* V_O near the m-HfO2(001)/a-SiO2 interface, 6.0 Å into the amorphous SiO2 from interface 1, total charge 0, reaction: Si-Si + H2 → Si-H + H-Si: r²SCAN (remark: one path at one site in one model; an end point may not be fully relaxed; not checked against measurements) reverse barrier 2.51 eV
* SiClF(ads) → SiF(ads) + Cl(ads) on CoSi(100) with mixed Co/Si termination: rev-vdW-DF2 (remark: the saddle has no imaginary mode on a rigid slab) Si-Cl distance in the transition state (breaking bond) 2.98 Å, net Bader charge on the adsorbate in the transition state -0.26 e, zero-point correction to the forward barrier -0.02 eV
* gas-phase dissociation La(OMe)⁻ → La⁻ + OCH3: ωB97M-V//ωB97X-D3(BJ) (remark: not checked against measurements; an atom's spin-orbit lowering may be too small) dissociation energy at 0 K 5.02 eV
* wurtzite AlN with Zn on 8.33% of the cation sites and Zr on 8.33% of the cation sites, (0001) film at +1% biaxial strain, one quasi-random Al40Zn4Zr4N48 cell: GGA-PBEsol (remark: the same calculation in r2SCAN+rVV10 missed its lab check) optical permittivity perpendicular to c 5.14, optical permittivity along c 5.47
* IGZO (space group R3m), Ir on the Zn site (Ir_Zn), with the pure elements as reservoirs: rev-vdW-DF2 with HSE06 band edges (remark: not checked against measurements) formation energy with Fermi level in mid gap 3.08 eV, most stable charge with Fermi level in mid gap 2 e
* anatase titanium(IV) oxide (space group I41/amd), W in an interstitial position (W_i): HSE (remark: this charge state isn't settled) distance from the W atom to its nearest neighbour, O (charge +6) 1.77 Å, distance from the W atom to its nearest neighbour, O (charge +4) 1.91 Å, distance from the W atom to its nearest neighbour, O (charge +3) 1.90 Å, distance from the W atom to its nearest neighbour, O (charge +2) 1.93 Å
* S_Ni substitutional defect at the (110) twin boundary in MnP-type NiSi, one solute atom per 0.68 nm²: r²SCAN (remark: not checked against measurements; the fracture surfaces are metastable) Rice-Wang change in the work of separation per solute atom (negative if embrittling) (solute at its most stable site on either fracture surface) -4.33 eV, change in the work of separation per area (solute at its most stable site on either fracture surface) -1.02 J/m², free-surface segregation energy from a substitutional site in bulk NiSi (negative if bound) (solute at its most stable site on either fracture surface) -4.92 eV
* gaseous ReCl5: PBE0-D3(BJ) energy of the broken-symmetry singlet relative to the triplet 28.9 kJ/mol
* normal spinel magnesium aluminium oxide, La on the Al site (La_Al), with the pure elements as reservoirs: HSE (remark: a hybrid suits this metal reservoir poorly; not checked against measurements) formation energy with Fermi level in mid gap 3.14 eV, most stable charge with Fermi level in mid gap 0.00 e, formation energy with Fermi level at valence band top (charge +1) 2.62 eV, formation energy with Fermi level at valence band top (charge 0) 3.14 eV
* In-Ga-Zn oxide (amorphous, 1:4:1 metal atomic ratio), H atom (nearest O at 0.995 and 2.49 Å; its O has Zn at 1.89 Å (which has 4 O), Ga at 2.03 Å (5 O), Ga at 2.29 Å (5 O)) at interstitial H (charge 0; as a hydroxyl; nearest metals Ga at 2.1 Å, Ga at 2.4 Å, Zn at 2.4 Å, Ga at 2.6 Å and Ga at 3.3 Å): r²SCAN (remark: a learned potential made the glass; it may ionize in a larger cell; this form is never the stable one in HSE06) net s spin on the atom (in its PAW sphere) -0.001 electrons
* neutral Se atom interacting with a neutral Re atom in vacuum, lowest electronic state found, relative to the separate atoms: scalar-relativistic MP2 (remark: not checked against measurements; lacks spin-orbit coupling, which matters here) interaction energy (1.6 Å apart) 9.600 eV, interaction energy (1.8 Å apart) 1.115 eV, interaction energy (2 Å apart) -1.941 eV, interaction energy (2.2 Å apart) -2.840 eV
* Ru atom inserted into amorphous Si4O5N2, mean over cells' lowest sites: r2SCAN+rVV10 on r2SCAN geometries (remark: not checked against measurements; a learned potential made the glass; inside a band) transition level above valence band (+3/+2) -0.66 eV
* the asymmetric 70° grain boundary (1 -1 0)/(5 -1 -12) in C11b WSi2: PBEsol + Landauer transport (remark: the same calculation in r2SCAN missed its lab check on pure metals' clean boundaries; sensitive to the cell, as the crystal has few channels) specific resistance 11.6 fΩ m², mean electron reflection probability (incident from the (1 -1 0) grain) 60.1 %, mean electron reflection probability (incident from the (5 -1 -12) grain) 67.3 %, Landauer conductance per area 0.05496 ×10¹⁵ S/m²
* alpha-quartz SiO2 (space group P3221), Al on Si's site next to a vacancy of O, charge -1, atom: Si with 3 O at 1.66 to 1.67 Å and 1 Al at 2.51 Å, 1.4 Å from the defect: r2SCAN ΔSCF (remark: such values missed their lab check; the frozen core may make Si's shifts 10 to 20% too large) core-level Si 2p binding-energy shift (relative to the perfect crystal) -2.29 eV, initial-state part of the Si 2p shift (relative to the perfect crystal) -1.77 eV, final-state (screening) part of the Si 2p shift (relative to the perfect crystal) -0.52 eV
* one Rh atom on free-standing monolayer 1H-MoTe2 with one Mo vacancy, at the transition state for passing through: r2SCAN+rVV10 distance from the sheet's mid-plane 1.94 Å, Bader charge of Rh -0.21 e, Hirshfeld moment of Rh 0.37 μB, net spin moment 1 μB, shortest Rh-Te distance 2.43 Å, deformation energy of the sheet 1.08 eV
* CH3CH2CH2CH3 adsorbed on Al-terminated Al3Ti(110): detailed balance with unit sticking on r2SCAN+rVV10//rev-vdW-DF2 (remark: the same calculation in rev-vdW-DF2 missed its lab check on binding energies) log10 of the desorption rate constant in s⁻¹ (200 °C) 12.4, log10 of the desorption rate constant in s⁻¹ (300 °C) 12.8, log10 of the desorption rate constant in s⁻¹ (400 °C) 13.1
* [Hf(C2H4NO2)(OH)3(H2O)2] in aqueous solution, pentagonal bipyramidal, singlet, ligand bound by 1 O on N and 1 carbonyl O, protonated at amide N; ligand, in any protonation state: acetohydroxamate: B3LYP-D4/C-PCM with 12 explicit outer waters mean bond length from Hf to the ligand's O on N 2.184 Å, mean bond length from Hf to the ligand's carbonyl O 2.278 Å, mean bond length from Hf to hydroxide 2.096 Å, mean bond length from Hf to water 2.268 Å, number of hydrogen bonds donated to the outer waters 5, number of hydrogen bonds accepted from the outer waters 8
* non-crystalline Ga2O3, Ga atom (bonded to 4 O at 1.76 to 1.91 Å), defect-free, quenched sample 3: r²SCAN (remark: such values missed their lab check; a learned potential made the glass) quadrupole coupling C_Q of ⁷¹Ga 20.2 MHz, field-gradient asymmetry η 0.88
* hydrogenated amorphous silicon carbonitride (SiCN:H) with 21% H (modelled as Si46N32C26H28), reaction Si-C + H2O → Si-OH + H-C of one molecule with one Si-C bond, at one 1.92 Å bond picked as typical, with the attacked Si bonded to 1 H, 1 N and 2 C, and the leaving C to 4 Si at angles of 97°, 111° and 119° to the bond: r2SCAN on r2SCAN+rVV10 geometries (remark: the same calculation in r2SCAN+rVV10 missed its lab check on reaction energies; the glass is a bond-switching model; this glass's gap and easiest reactions may be those of defects) reaction energy (from the free gas and the empty glass, negative if favourable) -0.43 eV
* surface reaction CH2C(O)CHCO_ads → CHC(O)CHCO_ads + H_ads on single-crystal Ru(10-11): rev-vdW-DF2 (remark: not checked against measurements) reaction energy (each species adsorbed separately) 0.14 eV
* N/m-HfO2(001), hydroxylated, 7.6 bridging OH nm⁻², coverage 0.95 per nm²: r2SCAN+rVV10 (remark: not checked against measurements; a bond of the surface opens) adsorption energy (negative if bound) -1.59 eV, adsorption energy (against half a free N2 molecule) 3.21 eV
* pristine TiN (100) facet, C atom (in C2H6N; bonded to 3 H and N; one of 2 alike) of the adsorbed product of the step SiMe2(NMe2)2 → SiMe2(NMe2)* + NMe2*, coverage 0.86 per nm²: r2SCAN ΔSCF on r2SCAN+rVV10 geometries (remark: not checked against measurements; the product may have lower forms; the hole is probably overscreened in this small cell) core-level C 1s binding-energy shift (relative to C bonded to 3 H and N in gaseous SiMe2(NMe2)2, after adding the adsorbate-free surface's work function) -2.15 eV, final-state (screening) part of the C 1s shift (relative to C bonded to 3 H and N in gaseous SiMe2(NMe2)2, after adding the adsorbate-free surface's work function) -2.06 eV
* Al-doped Σ7 (321)[-111] symmetric tilt grain boundary in bcc Mo, one solute atom per 0.93 nm²: r²SCAN (remark: this method missed its lab check) segregation energy from a substitutional site in bulk Mo (negative if bound) (most stable site) -0.41 eV
* aqueous cleavage of the Sn-O bond of Sn(OH)3-OZn(OH)(H2O)2 (a cluster model of an oxide of In, Ga, Zn or Sn, such as IGZO or ITO) by OH⁻, 3 further explicit waters, etchant at 1 mol/L, hydrolysis: ωB97M-V/C-PCM//B3LYP-D4 (remark: this method missed its lab check; includes the metal's uptake of water; the metal may hold too few waters; forms with a further bridge, which can be much lower, were left out) Gibbs energy of the reactant complex relative to the separated reactants (25 °C) -147.1 kJ/mol, Gibbs energy of the transition state relative to the separated reactants (Sn-O breaks, 25 °C) -94.3 kJ/mol, Gibbs energy of the product complex relative to the separated reactants (25 °C) -122.8 kJ/mol
* amorphous Si3N4 with F and NH surface densities of 4.3 and 4.3 nm⁻², respectively, reaction HfCl4 → HfCl3* + Cl* (opening one of the surface's Si-N bonds), 1.16 nm² cell: HSE06-D3(BJ)//r2SCAN+rVV10 (remark: not checked against measurements; its edge-sharing tetrahedra may be unusually reactive; one patch of a glass that a learned potential made; the slab has a lower form) reaction energy (from the separated reactants to the adsorbed products) -0.63 eV
* gaseous Ta(SH)2, name: bis(sulfanyl)tantalum: B2GP-PLYP-D3(BJ)//ωB97X-D3(BJ) (remark: not checked against measurements; a ground state's spin is unsure) anion vertical detachment energy 1.58 eV
* [Zr(OH)4(H2O)2](aq) + H2PO2⁻(aq) + H⁺(aq) ⇌ [Zr(H2PO2)(OH)3(H2O)2](aq) + H2O, ligand, in any protonation state: hypophosphite: PBE0-D3(BJ)/SMD//B3LYP-D4 with 12 explicit outer waters (remark: not checked against measurements, and ωB97M-V/SMD's mean absolute error on binding constants is 1.8 log units) log10 of the equilibrium constant at 25 °C 9.9
* single substitutional O impurity in the surface plane of Ir(100), O relaxes off the site: rev-vdW-DF2 (remark: this method missed its lab check on pure metals; the real surface reconstructs, unlike this one; metastable, as the impurity lies lower away from the site) substitution energy (O taken from gaseous H2O minus H2, Ir returned to solid Ir) 1.05 eV, segregation energy (from the like site 3.8 Å deep, negative if this site is favored) -3.30 eV
* PSG with a 1:8 P:Si atomic ratio (modeled as Si32P4O74), one Ne atom, at one cell's lowest site, centred 2.93 Å from the nearest atom of the undisturbed glass, closest contact Ne to O 2.94 Å: r2SCAN on r2SCAN+rVV10 geometries (remark: not checked against measurements; the glass is a bond-switching model) solution energy (from the free gas, negative if bound) -0.06 eV
* otherwise clean Si(001)-2×1, reaction BH2* → BH* + H* (decomposition of an adsorbed fragment; the group's H moves to a surface Si atom that is three or more bonds from its site, and its B atom bonds to a surface Si atom that is two bonds from its site) at the two atoms of one dimer (Si-BH2 and Ge-H), 2.36 nm² cell: r2SCAN+rVV10 (remark: the starting surface may have a lower form) length of the new H-Si bond in the product 1.49 Å, length of the new B-Si bond in the product 2.00 Å
* 2H-moly disulfide (space group P63/mmc), O on the S site next to N on the S site (O_S–N_S), 2H polytype, at the measured lattice, charge -1, atom: N with 3 Mo at 2.02 Å and 1 O at 2.39 Å, part of the defect: r²SCAN Bader charge of N (ground state) -1.10 e
* aqueous Si(GeH3)(OH)2-GeH3 + HF2⁻ reaction (Si–Ge cleavage, SiGe cluster model), 3 further explicit waters, etchant at 1 mol/L, associative path: LC-ωPBE-D3(BJ)/SMD//B3LYP-D4 (remark: this method missed its lab check; ωB97M-V's barriers for Ge and SiGe are far above those from measured etch rates) Gibbs energy barrier at 25 °C (largest rise from the reactants or any minimum reached first) 61.2 kJ/mol, log10 of the Eyring rate per bond in s⁻¹ (25 °C, 1 mol/L of etchant) 2.1